At the r2SCAN meta-GGA level, a (11-21)-oriented surface of RaSi4O9 (P321, no. 150) shows a γ_surf of 1.1 J m⁻². According to r2SCAN meta-GGA, a (110)-oriented surface of ThCo2Ni3 (Cmmm, no. 65) has a γ_surf of 2.0 J m⁻². At the r2SCAN meta-GGA level, a (20-1)-oriented surface of La2IrGa (P21/m, no. 11) shows a γ_surf of 0.8 J m⁻². At the r2SCAN meta-GGA level, a (112)-oriented surface of BiIn3Te2 (I4/mmm, no. 139) shows a γ_surf of 0.3 J m⁻². According to r2SCAN meta-GGA, a (121)-oriented surface of MnAu4 (I4/m, no. 87) has a γ_surf of 1.0 J m⁻². According to r²SCAN+rVV10, a (11-1)-oriented surface of Al2Si2O7 (C2/c, no. 15) has a γ_surf of 1.3 J m⁻². At the r2SCAN meta-GGA level, a (11-3)-oriented surface of Hf7ZrO16 (P-1, no. 2) shows a γ_surf of 1.2 J m⁻². According to r2SCAN meta-GGA, a (103)-oriented surface of HgZnS2 (I-42d, no. 122) has a γ_surf of 0.5 J m⁻². According to r2SCAN meta-GGA, a (11-2)-oriented surface of Cu3In2GaSe6 (C2, no. 5) has a γ_surf of 0.4 J m⁻². According to r2SCAN meta-GGA, a (210)-oriented surface of Cr3Si-type trimolybdenum silicide has a γ_surf of 2.9 J m⁻². At the r2SCAN meta-GGA level, a (301)-oriented surface of Sr12Ga14O33 (I-4, no. 82) shows a γ_surf of 1.0 J m⁻². At the r2SCAN meta-GGA level, a (021)-oriented surface of Ta3Nb8SbO28F4 (Cmmm, no. 65) shows a γ_surf of 0.8 J m⁻².